Computed values

r2SCAN with half a core hole predicts that an O atom (neighbours Ga at 1.89 Å (which has 5 O), Ga at 1.90 Å (5 O), Zn at 1.90 Å (5 O)) in amorphous Ga-Zn-O with Ga:Zn = 5:1 (defect-free, melt-quenched sample 2, broadened by 1 eV, energy scale aligned to the experimental peak of ZnO) (remark: not checked against measurements; a learned potential made the glass) has an O K-edge σ_abs at peak 1 of 2 of 1.25 Mb and an O K-edge XAS peak cross-section (peak 2 of 2) of 1.05 Mb. LAK with a full core hole on r2SCAN geometries gives an O atom (of a hydroxyl; neighbours Zn at 1.99 Å (which has 4 O), Zn at 2.01 Å (4 O), Zn at 2.03 Å (5 O); H at 0.985 Å; 0.99 Å from the defect) at interstitial H (charge +1; as a hydroxyl; nearest metals Zn at 2.4 Å, Zn at 2.4 Å, Zn at 2.4 Å, Ga at 2.6 Å and Zn at 2.8 Å) in amorphous Ga-Zn-O with Ga:Zn = 1:2 (broadening = 1 eV, energy calibrated to expt. ZnO peak) (remark: not checked against measurements; a learned potential made the glass; includes a lasting rearrangement of the glass) a height of the only peak in the O K-edge absorption cross-section of 1.18 Mb. r2SCAN with a full core hole predicts that an O atom (neighbours Ga at 1.94 Å (which has 4 O), Zn at 2.05 Å (4 O), Zn at 2.09 Å (5 O), Zn at 2.10 Å (5 O)) in amorphous Ga-Zn-O with Ga:Zn = 1:1 (defect-free, melt-quenched sample 1, broadened by 1 eV, energy scale aligned to the experimental peak of ZnO) (remark: not checked against measurements; a learned potential made the glass) has an O K-edge σ_abs at peak 1 of 4 of 1.10 Mb, an O K-edge XAS peak cross-section (peak 2 of 4) of 0.80 Mb, a σ_peak (O K-edge XAS, peak 3 of 4) of 0.56 Mb and an oxygen K-edge X-ray absorption cross section at peak 4 of 4 of 0.50 Mb. r2SCAN with half a core hole predicts that an O atom (neighbours Ga at 1.86 Å (which has 4 O), In at 2.14 Å (6 O), Zn at 2.15 Å (5 O), In at 2.17 Å (6 O)) in amorphous phase of In-Ga-Zn-O with 3:1:1 cation stoichiometry (defect-free, melt-quenched sample 8, broadened by 1 eV, energy scale aligned to the experimental peak of ZnO) (remark: not checked against measurements; a learned potential made the glass) has an O K-edge σ_abs at peak 1 of 2 of 1.04 Mb and an O K-edge XAS peak cross-section (peak 2 of 2) of 1.16 Mb. r2SCAN with a full core hole gives an O atom (neighbours Ga at 1.81 Å (which has 4 O), In at 2.11 Å (6 O), In at 2.34 Å (5 O); 3.36 Å from the defect) at an O vacancy (charge +2; the missing O was bonded to 1 Ga and 2 Zn; nearest metals Zn at 2.3 Å, Ga at 2.3 Å, Ga at 3.0 Å, Zn at 3.2 Å and Ga at 3.8 Å) in amorphous InGaZnO4 of low density (5.53 g/cm³) (1 eV broadening, energy scale calibrated to ZnO's measured peak) (remark: not checked against measurements; a learned potential made the glass; includes a lasting rearrangement of the glass) an O K-edge σ_abs at peak 1 of 3 of 1.16 Mb, an O K-edge XAS peak cross-section (peak 2 of 3) of 0.66 Mb and a σ_peak (O K-edge XAS, peak 3 of 3) of 0.41 Mb. LAK with a full core hole on r2SCAN geometries predicts that an O atom (of a hydroxyl; neighbours Zn at 2.11 Å (which has 4 O), In at 2.35 Å (6 O), In at 2.44 Å (6 O); H at 0.972 Å; 0.97 Å from the defect) at interstitial H (charge +1; as a hydroxyl; nearest metals Zn at 2.4 Å, In at 2.8 Å, In at 2.8 Å, In at 2.9 Å and In at 3.2 Å) in amorphous In-Zn oxide (In:Zn = 2:1) (1 eV broadening, energy scale calibrated to ZnO's measured peak) (remark: not checked against measurements; a learned potential made the glass) has an O K-edge σ_abs at peak 1 of 3 of 1.55 Mb, an O K-edge XAS peak cross-section (peak 2 of 3) of 0.70 Mb and a σ_peak (O K-edge XAS, peak 3 of 3) of 0.65 Mb. r2SCAN with half a core hole gives an O atom (neighbours Ga at 1.83 Å (which has 4 O), Zn at 2.02 Å (4 O), In at 2.09 Å (5 O); 2.58 Å from the defect) at an O vacancy (charge +2; the missing O was bonded to 2 In, 1 Ga and 1 Zn; nearest metals Zn at 2.2 Å, Ga at 2.3 Å, In at 2.5 Å, In at 2.5 Å and Ga at 3.2 Å) in amorphous phase of In-Ga-Zn-O with 4:1:1 cation stoichiometry (broadening = 1 eV, energy calibrated to expt. ZnO peak) (remark: not checked against measurements; a learned potential made the glass; includes a lasting rearrangement of the glass) an O K-edge σ_abs at peak 1 of 2 of 1.36 Mb and an O K-edge XAS peak cross-section (peak 2 of 2) of 0.43 Mb. r2SCAN with a full core hole gives an O atom (neighbours Zn at 2.01 Å (which has 4 O), Zn at 2.04 Å (5 O), Zn at 2.09 Å (4 O), In at 2.21 Å (5 O)) in amorphous In-Zn-O with In:Zn = 1:2 (defect-free, melt-quenched sample 4, broadened by 1 eV, energy scale aligned to the experimental peak of ZnO) (remark: not checked against measurements; a learned potential made the glass) an O K-edge σ_abs at peak 1 of 3 of 1.03 Mb, an O K-edge XAS peak cross-section (peak 2 of 3) of 1.10 Mb and a σ_peak (O K-edge XAS, peak 3 of 3) of 0.39 Mb. LAK with a full core hole on r2SCAN geometries predicts that an O atom (of a hydroxyl; neighbours Ga at 1.95 Å (which has 5 O), Ga at 2.03 Å (6 O), In at 2.32 Å (5 O); H at 0.994 Å; 0.99 Å from the defect) at interstitial H (charge +1; as a hydroxyl; nearest metals Ga at 2.5 Å, Ga at 2.6 Å, Ga at 2.6 Å, In at 2.8 Å and In at 2.9 Å) in amorphous In-Ga-O with In:Ga = 2:1 (broadening = 1 eV, energy calibrated to expt. ZnO peak) (remark: not checked against measurements; a learned potential made the glass) has an O K-edge σ_abs at peak 1 of 3 of 1.28 Mb, an O K-edge XAS peak cross-section (peak 2 of 3) of 1.00 Mb and a σ_peak (O K-edge XAS, peak 3 of 3) of 0.99 Mb. LAK with a full core hole on r2SCAN geometries predicts that an O atom (neighbours Ga at 1.83 Å (which has 4 O), Ga at 1.85 Å (4 O), Zn at 1.97 Å (4 O); 3.06 Å from the defect) at an O vacancy (charge +2; the missing O was bonded to 3 Ga; nearest metals Ga at 2.7 Å, Ga at 2.7 Å, Ga at 3.3 Å, Zn at 3.3 Å and Ga at 3.3 Å) in amorphous Ga-Zn-O with Ga:Zn = 2:1 (broadening = 1 eV, energy calibrated to expt. ZnO peak) (remark: not checked against measurements; a learned potential made the glass) has an O K-edge σ_abs at peak 1 of 3 of 1.15 Mb, an O K-edge XAS peak cross-section (peak 2 of 3) of 0.40 Mb and a σ_peak (O K-edge XAS, peak 3 of 3) of 0.41 Mb. r2SCAN with half a core hole gives an O atom (neighbours Zn at 1.94 Å (which has 4 O), Zn at 1.97 Å (5 O), Zn at 1.99 Å (4 O), Zn at 2.06 Å (4 O)) in amorphous Ga-Zn-O with Ga:Zn = 1:5 (defect-free, melt-quenched sample 6, broadened by 1 eV, energy scale aligned to the experimental peak of ZnO) (remark: not checked against measurements; a learned potential made the glass) an O K-edge σ_abs at peak 1 of 4 of 1.30 Mb, an O K-edge XAS peak cross-section (peak 2 of 4) of 1.09 Mb, a σ_peak (O K-edge XAS, peak 3 of 4) of 0.68 Mb and an oxygen K-edge X-ray absorption cross section at peak 4 of 4 of 0.48 Mb. r2SCAN with a full core hole predicts that an O atom (neighbours Ga at 1.87 Å (which has 4 O), Ga at 1.92 Å (4 O), In at 2.15 Å (6 O)) in amorphous phase of In-Ga-Zn-O with 2:1:1 cation stoichiometry (defect-free, melt-quenched sample 7, broadened by 1 eV, energy scale aligned to the experimental peak of ZnO) (remark: not checked against measurements; a learned potential made the glass) has an O K-edge σ_abs at peak 1 of 2 of 1.17 Mb and an O K-edge XAS peak cross-section (peak 2 of 2) of 0.81 Mb. r2SCAN with a full core hole predicts that an O atom (neighbours Ga at 1.82 Å (which has 4 O), Ga at 1.87 Å (5 O), Zn at 1.94 Å (4 O)) in amorphous phase of In-Ga-Zn-O with 1:4:1 cation stoichiometry (defect-free, melt-quenched sample 6, broadened by 1 eV, energy scale aligned to the experimental peak of ZnO) (remark: not checked against measurements; a learned potential made the glass) has an O K-edge σ_abs at peak 1 of 4 of 0.95 Mb, an O K-edge XAS peak cross-section (peak 2 of 4) of 0.85 Mb, a σ_peak (O K-edge XAS, peak 3 of 4) of 0.54 Mb and an oxygen K-edge X-ray absorption cross section at peak 4 of 4 of 0.42 Mb. LAK with a full core hole on r2SCAN geometries predicts that an O atom (neighbours Ga at 1.81 Å (which has 4 O), Zn at 1.95 Å (4 O), Zn at 1.95 Å (4 O)) in amorphous In-Ga-Zn oxide (In:Ga:Zn = 1:1:4) (defect-free, quenched sample 5, 1 eV broadening, energy scale calibrated to ZnO's measured peak) (remark: not checked against measurements; a learned potential made the glass) has an O K-edge σ_abs at peak 1 of 3 of 1.03 Mb, an O K-edge XAS peak cross-section (peak 2 of 3) of 0.50 Mb and a σ_peak (O K-edge XAS, peak 3 of 3) of 0.48 Mb. LAK with a full core hole on r2SCAN geometries gives an O atom (neighbours Ga at 1.87 Å (which has 4 O), Zn at 1.97 Å (4 O), In at 2.13 Å (5 O)) in amorphous phase of In-Ga-Zn-O with 3:1:2 cation stoichiometry (defect-free, melt-quenched sample 5, broadened by 1 eV, energy scale aligned to the experimental peak of ZnO) (remark: not checked against measurements; a learned potential made the glass) an O K-edge σ_abs at peak 1 of 4 of 1.00 Mb, an O K-edge XAS peak cross-section (peak 2 of 4) of 0.88 Mb, a σ_peak (O K-edge XAS, peak 3 of 4) of 0.74 Mb and an oxygen K-edge X-ray absorption cross section at peak 4 of 4 of 0.44 Mb. r2SCAN with half a core hole gives an O atom (neighbours Ga at 1.86 Å (which has 5 O), In at 2.13 Å (5 O), In at 2.17 Å (6 O)) in amorphous phase of In-Ga-Zn-O with 2:1:2 cation stoichiometry (defect-free, melt-quenched sample 5, broadened by 1 eV, energy scale aligned to the experimental peak of ZnO) (remark: not checked against measurements; a learned potential made the glass) an O K-edge σ_abs at peak 1 of 3 of 0.96 Mb, an O K-edge XAS peak cross-section (peak 2 of 3) of 0.90 Mb and a σ_peak (O K-edge XAS, peak 3 of 3) of 0.84 Mb. r2SCAN with half a core hole predicts that an O atom (neighbours In at 2.10 Å (which has 5 O), In at 2.11 Å (6 O), In at 2.14 Å (5 O), In at 2.34 Å (6 O); 2.11 Å from the defect) at an O vacancy (charge +2; the missing O was bonded to 4 In; nearest metals In at 2.1 Å, In at 2.4 Å, In at 2.6 Å, In at 3.1 Å and In at 3.1 Å) in amorphous In-Zn-O with In:Zn = 5:1 (broadening = 1 eV, energy calibrated to expt. ZnO peak) (remark: not checked against measurements; a learned potential made the glass) has an O K-edge σ_abs at peak 1 of 4 of 1.41 Mb, an O K-edge XAS peak cross-section (peak 2 of 4) of 0.76 Mb, a σ_peak (O K-edge XAS, peak 3 of 4) of 0.62 Mb and an oxygen K-edge X-ray absorption cross section at peak 4 of 4 of 0.61 Mb. LAK with a full core hole on r2SCAN geometries predicts that an O atom (of a hydroxyl; neighbours Zn at 2.02 Å (which has 4 O), In at 2.19 Å (6 O), In at 2.25 Å (6 O); H at 1.017 Å; 1.02 Å from the defect) at interstitial H (charge +1; as a hydroxyl; nearest metals Ga at 2.5 Å, In at 2.6 Å, Zn at 2.7 Å, In at 2.8 Å and Ga at 2.8 Å) in amorphous phase of In-Ga-Zn-O with 2:3:1 cation stoichiometry (broadening = 1 eV, energy calibrated to expt. ZnO peak) (remark: not checked against measurements; a learned potential made the glass) has an O K-edge σ_abs at peak 1 of 2 of 0.94 Mb and an O K-edge XAS peak cross-section (peak 2 of 2) of 1.25 Mb.